First-principles data

## beta-Si3N4 (P63/m), B on Si's site next to C on N's site, charge -1, spin 1/2, on the N site with 3 Si at a mean 1.73 Å, about Cs symmetry, nucleus: C with 1 B at 1.64 Å and 2 Si at 1.82 Å, part of the defect and with the most spin
HSE06 hybrid DFT results
principal ¹³C hyperfine value (smallest in size): -1.28 MHz
principal ¹³C hyperfine value (middle in size): -1.52 MHz
principal ¹³C hyperfine value (largest in size): 199 MHz
core-polarization part of the isotropic ¹³C hyperfine coupling: -76.2 MHz

## 4H-SiC (P63mc, no. 186), Si-site vacancy (V_{Si}), 4H polytype, charge -3, spin 1/2, on the quasi-cubic site of Si, about Cs symmetry, nucleus: C with 3 Si at 1.78 to 1.79 Å, 3.39 Å from the atom with the most spin
HSE06 hybrid DFT results
remark: rough, as it's sensitive to the k-mesh
principal ¹³C hyperfine value (smallest in size): 1.66 MHz
principal ¹³C hyperfine value (middle in size): 1.78 MHz
principal ¹³C hyperfine value (largest in size): 7.07 MHz
core-polarization part of the isotropic ¹³C hyperfine coupling: -1.64 MHz

## alpha-Al2O3 (R-3c, no. 167), C dopant on an Al site neighboring an Al-site vacancy (C_{Al}–V_{Al}), charge -1, spin 1/2, about C1 symmetry, nucleus: C with 3 O at 1.28 to 1.29 Å, part of the defect, 2.88 Å from the atom with the most spin
HSE06 hybrid DFT results
principal ¹³C hyperfine value (smallest in size): -0.69 MHz
principal ¹³C hyperfine value (middle in size): -0.69 MHz
principal ¹³C hyperfine value (largest in size): 1.38 MHz
core-polarization part of the isotropic ¹³C hyperfine coupling: 0.01 MHz

## c-Si, C on a lattice site neighboring a monovacancy (C_{Si}–V_{Si}), charge -1, spin 1/2, about Cs symmetry, nucleus: C with 3 Si at 1.86 Å, part of the defect, 4.35 Å from the atom with the most spin
HSE06 hybrid DFT results
principal ¹³C hyperfine value (smallest in size): 2.48 MHz
principal ¹³C hyperfine value (middle in size): 2.48 MHz
principal ¹³C hyperfine value (largest in size): 8.13 MHz
core-polarization part of the isotropic ¹³C hyperfine coupling: -2.04 MHz